orthorhombic PVO₄ (space group Cmcm), Va_P⁰, 36-atom supercell, elemental reference states by HSE06 hybrid DFT (remark: not the ground state; doubtful: it includes the strain energy of another functional's geometry) => E_form 8.50 eV
Co₄La₂Ba₂O₁₁ (space group Pmmm), Vac_Ba⁰, 38-atom supercell, elemental reference states by r2SCAN meta-GGA (remark: doubtful) => E_form 6.97 eV
Rh₂RuZr₃ (space group P4/mmm), Mn_Ru, site fraction 1/4 by HSE06 hybrid DFT => substitution energy E_sub 2.42 eV
Ta₂LaBa₃O₉ (space group P-3m1), Sb_Ta, site fraction 1/6 by r2SCAN-L (remark: doubtful: it includes the strain energy of another functional's geometry) => substitution energy E_sub 2.87 eV
Ti₂MgC (11-20) surface (space group P6₃/mmc), d_slab = 7.7 Å by DFT (PBEsol) => WF 3.45 eV
ordered Ni₃In₀.₅Ga₀.₅ (space group P4/mmm), Ga_In⁰, 32-atom supercell, elemental reference states by PET-OMat-S (machine-learned potential) => E_form -0.81 eV
stannite SnZnCu₂Se₄, Si_Sn, site fraction 1/4 by MACE-MPA-0 (machine-learned potential) => substitution energy E_sub 0.06 eV
TlInB2O6 (space group R-3) by MACE-MPA-0 (machine-learned potential) => transverse acoustic velocity vT in polycrystalline form 2.919 km s⁻¹, ΘD (elastic) 432.1 K